Calculated properties

r2SCAN+rVV10 gives the etch step H(g) → H (on the site's neighbour Si), with the surface's Ge-Si parted (the first reaction of H• near the Ge-Si back bond of (*Si)2(*SiCl)GeCl) on Si0.5Ge0.5(100)-(2×1), with one Cl on each dimer atom (near the site: one Si that starts bonded to Si at 2.34, Ge at 2.39, Ge at 2.40 and Ge at 2.40 Å, 1.22 nm² cell) (remark: one random arrangement of the alloy; the saddle may be that of another motion) a Si-H distance at the transition state (a bond that the reaction forms) of 4.29 Å.

LAK on r2SCAN geometries gives an O atom (bonded to 1 Ga and 3 Zn; 3.60 Å from the defect) at interstitial H (charge -1; as a hydroxyl; nearest metals Zn at 2.4 Å, Zn at 2.4 Å, Zn at 2.5 Å, Ga at 2.6 Å and Zn at 2.8 Å) in amorphous Ga-Zn mixed oxide with a molar Ga-to-Zn ratio of 1:5 (remark: such values missed their lab check; a learned potential made the glass; metals trap two of the electrons, and in HSE06 such forms are almost never as stable as charge +1) a quadrupole coupling C_Q of ¹⁷O of 4.02 MHz.

binary-encounter-Bethe (BEB) theory on Hartree-Fock orbitals with an ωB97M-V threshold gives gaseous Pt(CO)2(PMe3) (name: dicarbonyl(trimethylphosphine)platinum) (remark: not checked against measurements) a total electron-impact ionization cross section at 50 eV of 21.3 Å², a total electron-impact ionization cross section at 70 eV of 22.9 Å², a total electron-impact ionization cross section at 100 eV of 22.6 Å², a total electron-impact ionization cross section at 200 eV of 18.4 Å², a total electron-impact ionization cross section at 500 eV of 11.0 Å² and a total electron-impact ionization cross section at 1000 eV of 6.72 Å².

RPBE//rev-vdW-DF2 gives CH3OH adsorbed on the Al/Cu-terminated (101) surface of θ-CuAl2 (remark: the same calculation in rev-vdW-DF2 missed its lab check) an adsorption energy (negative if bound) of -0.25 eV and a formation energy (against CH4(g), H2O(g) and H2(g)) of 1.04 eV.

HSE gives a Si dangling bond (backed by three O) near the interface of SiO2 on Si(001) (model 2) (2.6 Å into the amorphous SiO2 from interface 1, total charge +1, reaction: Si-H → bare Si + H on a nearby anion) (remark: one path at one site in one model; the products have a lower arrangement; this method missed its lab check) an energy of the final state relative to the neutral passivated site alone and a hole at the valence edge of Si of 3.01 eV.

B3LYP-D4/C-PCM predicts that hydrolysis of the Ta–O bond in the Ta2O5 cluster model TaO(OH)2-OTaO(OH)2 by H2O in aqueous solution (hydrolyzed in pure water, 3 more waters included explicitly) (remark: this method missed its lab check; the metal has fewer neighbors than in many solids, so may react far more easily than its film; the metal may hold too few waters; ωB97M-V's barriers on metals are below measured ones; forms with a further bridge, which can be much lower, were left out) has a Gibbs energy rise at 25 °C (between the two points that set ωB97M-V's barrier) of 54.2 kJ/mol.

RPBE ΔSCF on r2SCAN+rVV10 geometries gives an N atom (bonded to 2 C and Hf; one of 2 alike) of intact adsorbed Hf(NMe2)4 on clean Pt(111) (adsorbate coverage of 0.94 per nm²) (remark: not checked against measurements) a core-level N 1s binding-energy shift (relative to N bonded to 2 C and Hf in gaseous Hf(NMe2)4, after adding the adsorbate-free surface's work function) of 0.05 eV.

r2SCAN on HSE06 geometries gives rhodium incorporated on the hafnium sublattice in monoclinic HfO2 (space group #14) (charge +2, spin 3/2, about C1 symmetry, nucleus: O with 1 Rh at 2.13 Å and 3 Hf at 2.20 to 2.45 Å, 2.13 Å from the atom with the most spin) (remark: a lower, rearranged state exists; in a test radical the isotropic part was over 25% off the all-electron value) an isotropic ¹⁷O hyperfine coupling a of -5.20 MHz and an axial ¹⁷O hyperfine coupling b (A∥ = a + 2b) of -2.42 MHz.

r2SCAN+rVV10 gives Si at the Ru(0001)/bilayer graphene coincidence interface (substitution at the most compressed Ru site, coverage one solute per 0.82 nm², 13:16 surface-cell coincidence, twist 13.9°, graphene strained -1%/-1%) (remark: not checked against measurements; an idealized interface, with no sites tried inside the graphene) a segregation energy from a substitutional site in bulk Ru (negative if bound) of -0.55 eV.

ωB97M-V//ωB97X-D3(BJ) predicts that the gas-phase protolysis Hf(N(CH3)2)3Cp + HCOOH → Hf(N(CH3)2)3(HCOO) + CpH has a Eckart tunneling factor at the highest transition state (100 °C) of 3.2, a Eckart tunneling factor at the highest transition state (200 °C) of 2, a Eckart tunneling factor at the highest transition state (300 °C) of 1.6 and a Eckart tunneling factor at the highest transition state (400 °C) of 1.4.

GGA-PBEsol predicts that O/Zn(0001) (single adatom) (remark: not checked against measurements) has an adsorption energy from the free atom (negative if bound) of -5.503 eV.

optB86b-vdW on r2SCAN geometries gives hafnium incorporated on the iridium sublattice in IrO2 (space group #136) (chemical potentials bounded by the elemental phases or spontaneous vacancy formation, competing compounds not considered) (remark: not checked against measurements) a solution energy (Ir-rich, Hf from bulk Hf) of -7.05 eV and a solution energy (O-rich, Hf from bulk Hf) of -9.89 eV.